Computed values

formula & symmetry & case & method & remark & result \\
\hline
AlGa$_3$P$_2$As$_2$ & Pm & Si replacing Ga (Si$_{Ga}$) (site 3 of 3), 8.33% Si & HSE06 hybrid DFT & - & theoretical widest gap near the Fermi level 1.910 eV; theoretical gap between filled and empty levels 0.000 eV \\
AlYGe & I4/mmm & neutral Ge-on-Al antisite (Ge$_{Al}$), 30-atom cell, from the pure elements & r2SCAN+rVV10 & - & defect formation energy 0.57 eV \\
ZnRh$_2$Y$_2$ & C2/c & - & DFT (PBEsol) & - & volume 19.3 Å³/atom \\
Hf2ZrSe6 & C2/m & sheet, 1 layer & r2SCAN+D3(BJ) & doubtful & mean electron mass 0.39 m_e \\
NiIrCa$_2$O$_6$ & C2/m & - & HSE06 hybrid DFT & - & theoretical widest gap near the Fermi level 1.340 eV; theoretical gap between filled and empty levels 1.340 eV; largest spin moment on one atom 1.781 μB \\
SnZr$_2$La & Cmcm & - & PET-OMat-S (machine-learned potential) & - & shear modulus (Hill average) 26.42 GPa; Young's modulus (Hill average) 69.33 GPa; Poisson's ratio (Hill average) 0.312; longitudinal speed of sound in a polycrystal 3.840 km/s; transverse speed of sound in a polycrystal 2.007 km/s; elastic Debye temperature 220.5 K \\
Sc$_3$Y$_3$MgSe$_8$ & R$\bar{3}$m & neutral Se vacancy defect (Vac$_{Se}$) (6-fold site), 30-atom cell, from the pure elements & r2SCAN meta-GGA & - & defect formation energy 4.27 eV \\
SnZrScC & P$\bar{6}$m2 & P replacing C (P$_{C}$), 1 in 8 & rMS-RPBEl & doubtful: it includes the strain energy of another functional's geometry & substitution energy -0.43 eV \\
TiHfS$_2$Se$_2$ & C2/m & P replacing S (P$_{S}$), 1 in 12 & r2SCAN meta-GGA & doubtful: it includes the strain energy of another functional's geometry & substitution energy 2.55 eV \\
Ga$_2$CoRu & Fm$\bar{3}$m & (110) surface plane, 6.2 Å film & r2SCAN meta-GGA & - & mean distance to the nearest neighbour 2.509 Å; distance between the film's outermost nuclei 4.377 Å; shortest distance between two atoms 2.478 Å \\
Al$_{10}$Cu$_2$Pt$_3$ & I4/mmm & neutral Al vacancy defect (Vac$_{Al}$) (next to 6 Al, 2 Cu and 2 Pt), 30-atom cell & r2SCAN meta-GGA & - & density of states within about 0.4 eV of the Fermi level 0.352 states/eV per atom \\
SnCoLa$_5$ & P4/mmm & - & r2SCAN meta-GGA & - & density of states within about 0.4 eV of the Fermi level 1.130 states/eV per atom \\
Zn$_4$CuSc$_5$ & P4/mmm & neutral Sc vacancy defect (Vac$_{Sc}$) (site 1 of 3), 40-atom cell, from the pure elements & DFT (PBEsol) & - & defect formation energy 2.14 eV \\
Ta2MoAlN2 & P4/nmm & Fe substituting for Al, 1 in 8 & HISS & - & density of states within about 0.4 eV of the Fermi level 0.193 states/eV per atom \\
SiTe & C2 & sheet, 2 layers & HSEsol & - & theoretical smallest direct gap 1.134 eV \\
Ti$_3$MgO$_6$ & R$\bar{3}$ & - & SevenNet-l3i5 (machine-learned potential) & - & elastic constant C44 40.09 GPa; Poisson's ratio (Hill average) 0.303; longitudinal speed of sound in a polycrystal 7.123 km/s; transverse speed of sound in a polycrystal 3.789 km/s; elastic Debye temperature 565.4 K \\
SnAu$_5$ & R32 & Sb replacing Au (Sb$_{Au}$) (next to 9 Au and 3 Sn), 1 in 20 & DFT-LDA & doubtful: it includes the strain energy of another functional's geometry & substitution energy 0.59 eV \\
Al$_3$As$_2$Sb & P6$_3$mc & (10$\bar{1}$0) surface plane, 7.1 Å film & DFT-LDA & doubtful: it includes the strain energy of another functional's geometry & surface energy 0.69 J/m2 \\
W3SnS7Se & P3m1 & As substituting for S (site 7 of 7), 1 in 21 & rVV10 & - & density of states within about 0.4 eV of the Fermi level 0.193 states/eV per atom \\
GaBNP & Pmc21 & Si substituting for B, 1 in 8 & AM05 & doubtful: it includes the strain energy of another functional's geometry & substitution energy 0.40 eV \\
ZnSr$_2$Ba & P4mm & (110) surface plane, 11.4 Å film & r2SCAN+SOC & - & work function 2.57 eV \\
Cd$_8$O$_2$Se$_5$S & P1 & - & r2SCAN meta-GGA & - & hole mass (harmonic mean over directions) 0.281 m_e; energy of mixing from Cd4OS3 and Cd4OSe3 in the Pmn21 structure 0.584 meV/atom \\
NiCo$_2$Rb$_2$S$_4$ & Fmmm & - & vdW-DF2 & doubtful: the gap is so narrow that the bands may be inverted & mean electron mass 3.90 m_e \\
In7PAs6 & P1 & - & LAK & - & theoretical widest gap near the Fermi level 0.672 eV; theoretical gap between filled and empty levels 0.672 eV \\
V7Al & Cmmm & neutral V vacancy (next to 2 Al and 6 V), 32-atom cell & r2SCAN meta-GGA & - & mean outward shift of the defect site's first shell of neighbours -0.043 Å; largest shift of a host atom 0.088 Å \\
Ti$_5$Se$_8$ & C2/m & neutral Se vacancy defect (Vac$_{Se}$) (site 1 of 3), 26-atom cell & r2SCAN meta-GGA & - & mean outward shift of the defect site's first shell of neighbours 0.327 Å; largest shift of a host atom 0.355 Å \\
TiAl$_2$PbO$_6$ & C2/c & - & r2SCAN meta-GGA & - & energy of formation -2.82 eV/atom \\
MgLiH$_3$ & R$\bar{3}$ & - & r2SCAN meta-GGA & - & lattice constant a 4.966 Å; lattice constant c 13.33 Å \\
CuY$_3$Mg$_3$Si$_2$ & P$\bar{6}$2m & (10$\bar{1}$0) surface plane, 12.4 Å film & r2SCAN meta-GGA & - & work function 2.97 eV \\
FeHf$_4$ & I4/m & (100) surface plane, 11.5 Å film & HISS & doubtful: it includes the strain energy of another functional's geometry & surface energy 2.25 J/m2 \\
Zr3Pt3ZnAl2 & Amm2 & (010) surface, 12.2 Å film & r2SCAN meta-GGA & - & theoretical band gap 0.00 eV \\
NiCs$_2$P$_2$S$_6$ & P2$_1$/c & neutral P vacancy defect (Vac$_{P}$), 44-atom cell & r2SCAN meta-GGA & - & largest spin moment on one atom 1.453 μB \\